{"formula": "Ti3Mn2Au", "sg": "P-3m1", "xc": "r2SCAN meta-GGA", "magnetic moment [μB per atom]": 0.41}
{"formula": "InBi3O7", "sg": "C222_1", "xc": "r2SCAN meta-GGA", "magnetic moment [μB per atom]": 0.00}
{"formula": "NbCsN2", "sg": "Pbca", "xc": "r2SCAN meta-GGA", "magnetic moment [μB per atom]": 0.00}
{"formula": "LaCu3", "sg": "P63/mmc", "xc": "r2SCAN meta-GGA", "magnetic moment [μB per atom]": 0.00}
{"formula": "ThSbSe", "sg": "P4/nmm", "xc": "r2SCAN meta-GGA", "magnetic moment [μB per atom]": 0.00}
{"formula": "AlCu2La2", "sg": "P4/mbm", "xc": "r2SCAN+rVV10", "magnetic moment [μB per atom]": 0.00}
{"formula": "LaAg2Bi2", "sg": "Cmcm", "xc": "r2SCAN meta-GGA", "magnetic moment [μB per atom]": 0.00}
{"formula": "LaCuSi", "sg": "P63/mmc", "xc": "DFT (PBEsol)", "magnetic moment [μB per atom]": 0.00}